Within PET-OMat-S (machine-learned potential), Fe2CoMn2 (space group I4mm) is found to have a cell volume per atom of 11 Å3/atom. Within MACE-MPA-0 (machine-learned potential), Nd2CoO4 (space group Fmmm) (remark: not the ground state) is found to have a cell volume per atom of 13 Å3/atom.